Computed values

* InAlPAs (space group Pmm2), (010) surface, 10.2 Å film: HSE06 surface energy σ 0.74 J m-2
* Zr2PtGe2 (space group C2/m), (001) surface, 17.4 Å film: SOGGA (remark: doubtful: it includes the strain energy of another functional's geometry) surface energy σ 2.01 J m-2
* Ru3Co2Cu (space group Amm2), (010) surface, 7.9 Å film: PET-OMat-S (machine-learned potential) surface energy σ 2.52 J m-2
* cubic Al2Ta3C(001) surface (space group P4_132, No. 213), 3.5 Å slab: MS1 (remark: doubtful: it includes the strain energy of another functional's geometry) surface energy σ 2.93 J m-2
* tetragonal ZnRh2Mg2(100) surface (space group P4/mbm, No. 127), 12.9 Å slab: PBEsol surface energy σ 1.80 J m-2
* Fe2Mo (space group P63/mmc), (10-10) surface, 12.0 Å film: SevenNet-0 (machine-learned potential) surface energy σ 2.31 J m-2
* tetragonal RhIrTi4(101) surface (space group P4/mmm, No. 123), 11.6 Å slab: r2SCAN+SOC surface energy σ 2.52 J m-2
* monoclinic ZnAg2CaF8(010) surface (space group C2/m, No. 12), 6.9 Å slab: r2SCAN+D3(BJ) surface energy σ 0.54 J m-2
* tetragonal Mo2WTa(110) surface (space group P4/mmm, No. 123), 9.0 Å slab: EAM (force field) surface energy σ 2.26 J m-2
* monoclinic Al7Ag3(110) surface (space group C2/m, No. 12), 5.8 Å slab: r2SCAN surface energy σ 0.76 J m-2
* orthorhombic AlPtCa(010) surface (space group Pbcm, No. 57), 7.5 Å slab: MACE-MPA-0 (machine-learned potential) surface energy σ 1.18 J m-2
* rhombohedral In4Ag2RhBa(11-20) surface (space group R-3m, No. 166), 11.5 Å slab: HSE06 (remark: doubtful: it includes the strain energy of another functional's geometry) surface energy σ 0.60 J m-2
* PtSbAs (space group P21/c), (001) surface, 9.4 Å film: PBEsol surface energy σ 0.88 J m-2
* monoclinic Ga2In2As3Sb(010) surface (space group Cm, No. 8), 6.3 Å slab: r2SCAN surface energy σ 0.53 J m-2
* double hexagonal close-packed iron monohydride(11-20) surface, 5.2 Å slab: r2SCAN surface energy σ 1.58 J m-2
* trigonal Sn2InPd2Au(10-10) surface (space group P-3m1, No. 164), 15.9 Å slab: r2SCAN (remark: doubtful: the cells may differ in a second way, such as a distortion that only some of them made, so their differences needn't come from the stated change) surface energy σ 0.34 J m-2
* orthorhombic Ga5NiSc6(010) surface (space group Cmmm, No. 65), 13.9 Å slab: BEEF-vdW (remark: doubtful: it includes the strain energy of another functional's geometry) surface energy σ 1.18 J m-2
* Y2CoZn (space group P4/mmm), (110) surface, 7.2 Å film: BLYP (remark: doubtful: it includes the strain energy of another functional's geometry) surface energy σ 1.00 J m-2
* orthorhombic RuLiO3(001) surface (space group Pnma, No. 62), 5.0 Å slab: r2SCAN surface energy σ 1.28 J m-2
* K2CdSnS4 (space group I-42m), (001) surface, 10.1 Å film: SevenNet-l3i5 (machine-learned potential) surface energy σ 0.56 J m-2
* pyrite-type zinc peroxide(001) surface, 9.8 Å slab: WC surface energy σ 0.92 J m-2
* tetragonal Fe2GeSi(110) surface (space group P4/mmm, No. 123), 7.9 Å slab: PBEsol surface energy σ 1.61 J m-2
* tetragonal InPtMg2Sr(100) surface (space group I4mm, No. 107), 13.1 Å slab: PBEsol surface energy σ 0.85 J m-2
* Sr6RhSb2 (space group P-62m), (10-10) surface, 7.5 Å film: PBEsol surface energy σ 0.51 J m-2